First-principles data

[r2SCAN] orthorhombic titanium disilicide (TiSi2) (#70), In(Ti) center, a < b < c (remark: not checked against measurements): formation energy relative to that of In's most stable site (extreme Ti-rich limit, where a native defect costs no energy) = 3.34 eV, formation energy relative to that of In's most stable site (extreme Si-rich limit, where a native defect costs no energy) = 0.00 eV, formation energy relative to that of In's most stable site (chemical potentials midway between their two extremes) = 0.60 eV
[PBEsol] orthorhombic nickel monosilicide (NiSi) (#62), In(Ni) center (remark: not checked against measurements): formation energy relative to that of In's most stable site (extreme Ni-rich limit, where a native defect costs no energy) = 3.93 eV, formation energy relative to that of In's most stable site (extreme Si-rich limit, where a native defect costs no energy) = 0.00 eV, formation energy relative to that of In's most stable site (chemical potentials midway between their two extremes) = 1.87 eV